Task: estimate the transition-state theory on r²SCAN+rVV10 result for the reaction O-H* + Cu(hfac)2 → O-Cu(hfac)* + Hhfac (Cu(hfac)2 = bis(hexafluoroacetylacetonato)copper) at a full inhibitor layer of (dimethylamino)trimethylsilane (bound by SiMe3(NMe2) + H* → SiC3H9* + C2H7N; 0.7 per nm²) on methylated amorphous SiO2 (a model of SiOCH), with 2.8 Si-CH3 and 1.4 OH per nm² (1.45 nm² cell, gas at 10 Pa) (remark: not checked against measurements; no saddle was found; one patch of a glass that a learned potential made; the products lie above the transition state; the slab may have a lower form; with estimated vibrations).
Answer: log10 of the fraction of impinging molecules that react at 250 °C -11.5

Q: What does transition-state theory on rev-vdW-DF2//r²SCAN+rVV10 give for tricarbonyl(trimethylenemethane)ruthenium adsorbed on a full inhibitor layer of aniline (bound by aniline → aniline*; 0.9 per nm²) on amorphous Al2O3 with 7.2 F per nm² (1.11 nm² cell, gas at 10 Pa) (remark: not checked against measurements; one patch of a glass that a learned potential made; the slab has a lower form; with estimated vibrations)?
A: The log₁₀ of the equilibrium fractional surface coverage of the undissociated molecule at 250 °C, reactions excluded is -9.2.

Task: estimate the optB88-vdW//r²SCAN+rVV10 result for the reaction [C4H9S]* + TiBr4 → Br* + [C4H9S]TiBr3 at a full inhibitor layer of butanethiol (bound by BuSH → C4H9S* + ½ H2; 5.6 per nm²), less one molecule per cell, on clean TiN (100) facet (1.78 nm² cell) (remark: not checked against measurements; other bonds change too; the reference layer relaxed to a lower form).
Answer: reaction energy from the separated reactants to the separated products 1.01 eV

Task: estimate the r²SCAN+rVV10 result for the reaction Hf(NMe2)4 → Hf(NMe2)3* + NMe2* (Hf(NMe2)4 = tetrakis(dimethylamido)hafnium) at a full inhibitor layer of phenol (bound by phenol → C6H5O* + ½ H2; 2.7 per nm²) on bare W(110) (1.48 nm² cell).
Answer: Hf–N distance between the reacting atoms in the transition state 2.86 Å and N–W distance between the reacting atoms in the transition state 2.33 Å